r2SCAN predicts that Ba6Mg5Ag (Cmmm) has a mean Bader charge (Ba) of 0.94 e, a mean Bader charge (Mg) of -0.86 e and a mean Bader charge (Ag) of -1.30 e. r²SCAN+rVV10 predicts that CsN2F (C2/m, monoclinic) has a mean Bader charge (Cs) of 0.90 e, a mean Bader charge (N) of -0.01 e and a mean Bader charge (F) of -0.89 e. r2SCAN predicts that Mg2Cu3P (P63/mmc, hexagonal) has a mean Bader charge (Mg) of 1.60 e, a mean Bader charge (Cu) of -0.62 e and a mean Bader charge (P) of -1.33 e. r2SCAN gives TiIr2 (C2/m) a mean Bader charge (Ti) of 1.58 e and a mean Bader charge (Ir) of -0.79 e. r2SCAN predicts that Sc4Sb2AsTe (P2/m, monoclinic) has a mean Bader charge (Sc) of 1.60 e, a mean Bader charge (Sb) of -1.61 e, a mean Bader charge (As) of -1.80 e and a mean Bader charge (Te) of -1.37 e. r2SCAN gives Ta2Nb4In3C3 (C2/c, monoclinic) a mean Bader charge (Ta) of 1.28 e, a mean Bader charge (Nb) of 1.21 e, a mean Bader charge (In) of -0.52 e and a mean Bader charge (C) of -1.94 e. r2SCAN predicts that BaCaZnF6 (Imma, orthorhombic) has a mean Bader charge (Ba) of 1.75 e, a mean Bader charge (Ca) of 1.70 e, a mean Bader charge (Zn) of 1.50 e and a mean Bader charge (F) of -0.82 e. r2SCAN gives ScCr6P4 (P-6m2) a mean Bader charge (Sc) of 1.63 e, a mean Bader charge (Cr) of 0.74 e and a mean Bader charge (P) of -1.51 e.